Simulation summary

* tetragonal ordered Ga0.5Al0.5Sb (space group P-4m2), Se on the Sb site, 1 in 16: DFT-PBEsol ΔE_sub -0.40 eV